Computed values

Formula, Symmetry, Functional, Remark, Result
RbRu2Ge2, #70, MACE-MPA-0 (machine-learned potential), -, lowest optical phonon at the zone centre (negative if imaginary) 61.50 cm⁻¹
In2AlPAs2, #156, PBE, -, lowest optical phonon at the zone centre (negative if imaginary) 45.71 cm⁻¹
Co3NiCu2, #12, EAM (force field), -, lowest optical phonon at the zone centre (negative if imaginary) 127.9 cm⁻¹
AlSnN2Br, #119, PBEsol, -, lowest optical phonon at the zone centre (negative if imaginary) 92.79 cm⁻¹
MnFeCo2, Imm2, MEAM (force field), -, lowest optical phonon at the zone centre (negative if imaginary) 73.24 cm⁻¹
Al2PAs, R3m, PBEsol, -, lowest optical phonon at the zone centre (negative if imaginary) 85.09 cm⁻¹; mean electronic relative permittivity 8.911; long-wavelength refractive index (mean over directions) 2.985; birefringence (extraordinary less ordinary index) 0.000
NbWMo2, #65, PET-OMat-S (machine-learned potential), -, lowest optical phonon at the zone centre (negative if imaginary) 96.68 cm⁻¹
CrFeTe2, P-3m1, SevenNet-l3i5 (machine-learned potential), -, lowest optical phonon at the zone centre (negative if imaginary) 98.67 cm⁻¹
ZrTa5C6, #12, PET-MAD-S 1.6 (machine-learned potential), -, lowest optical phonon at the zone centre (negative if imaginary) 80.76 cm⁻¹
ordered In0.8Al0.2As, #8, PET-OMat-S (machine-learned potential), -, lowest optical phonon at the zone centre (negative if imaginary) 49.22 cm⁻¹
Au2AgSn, #63, PET-OMAD-S (machine-learned potential), -, lowest optical phonon at the zone centre (negative if imaginary) 10.62 cm⁻¹
Hf3CN2, #164, PET-OMat-S (machine-learned potential), -, lowest optical phonon at the zone centre (negative if imaginary) 94.83 cm⁻¹
CoCuSi4, #166, PET-OMat-S (machine-learned potential), -, lowest optical phonon at the zone centre (negative if imaginary) 89.82 cm⁻¹
Cr3Fe2, #12, MEAM (force field), -, lowest optical phonon at the zone centre (negative if imaginary) 136.0 cm⁻¹
ScCu2InO4, #164, MACE-MPA-0 (machine-learned potential), -, lowest optical phonon at the zone centre (negative if imaginary) 36.12 cm⁻¹
HoScSb2, #166, MACE-MPA-0 (machine-learned potential), -, lowest optical phonon at the zone centre (negative if imaginary) 99.86 cm⁻¹
FePCl, #31, PBE, -, lowest optical phonon at the zone centre (negative if imaginary) 123.2 cm⁻¹
MnFeCo, #156, SevenNet-0 (machine-learned potential), -, lowest optical phonon at the zone centre (negative if imaginary) 92.31 cm⁻¹
PtNi6, #12, MEAM (force field), -, lowest optical phonon at the zone centre (negative if imaginary) 105.4 cm⁻¹
YSc2N3, #139, PBEsol, doubtful, lowest optical phonon at the zone centre (negative if imaginary) -57.88 cm⁻¹
Ti3Pt2NiGe3, #119, PBE, -, lowest optical phonon at the zone centre (negative if imaginary) 86.62 cm⁻¹
Mo2P2O, #166, PET-MAD-S 1.6 (machine-learned potential), -, lowest optical phonon at the zone centre (negative if imaginary) 81.18 cm⁻¹
CoCuAl3, #156, SevenNet-l3i5 (machine-learned potential), -, lowest optical phonon at the zone centre (negative if imaginary) 147.5 cm⁻¹
SnPtS4, #10, MACE-MPA-0+D3(BJ) (machine-learned potential), -, lowest optical phonon at the zone centre (negative if imaginary) 97.06 cm⁻¹